Computed values

TiNb7 (I4/mmm), (100) surface, 4.6 Å film | GGA-PBEsol | specific surface energy 2.3 J/m^2
Zr2TiSi2(100) surface (No. 127), film thickness 6.8 Å | GGA-PBEsol | specific surface energy 2.6 J/m^2